First-principles data

formula; space group; theory; remark; ab-plane electron-phonon resistivity at 300 K [μΩ cm]; phonon-limited resistivity along the c axis at 300 K [μΩ cm]; electron-phonon mass enhancement parameter λ; mean free path of electrons at 300 K [nm]
ordered LaTe0.5S0.5; P6_3/mmc; DFT (r2SCAN); doubtful; 34.94; 161.6; 0.133; 13.63
SrCu; R-3m; DFT (r2SCAN); -; 10.98; 11.25; 0.157; 18.42